DFT results

At the GGA-PBEsol level, an aluminum-for-carbon substitution in zincblende SiC (q = +1, spin state 2S = 2) (remark: rough, as its electronic state depends on the k-points) shows a radial distance R of the 3 nearest Si atoms from Al of 2.24 Å and a 4th shortest Al–Si interatomic distance of 2.26 Å.